Simulation summary

Interstitial Ti in monoclinic HfO2 [P21/c] (charge +3, spin 1/2, about C1 symmetry, nucleus: Hf with 7 O at 2.00 to 2.29 Å, 3.17 Å from the atom with the most spin) was studied in DD-PBE0 on HSE06 geometries (remark: hardly checked against measurements for such a metal; the isotropic part lacks core polarization), where its isotropic component of the ¹⁷⁷Hf hyperfine tensor equals 10.9 MHz and its b(¹⁷⁷Hf) in A∥ = a + 2b equals 0.39 MHz.